DFT results

c-Na3SbS4
functional: PBEsol
hole mass (harmonic mean over directions): 0.933 m_e

monoclinic Mg2Sn2GeO8 (C2/m)
functional: r2SCAN
remark: doubtful
hole mass (harmonic mean over directions): 6.743 m_e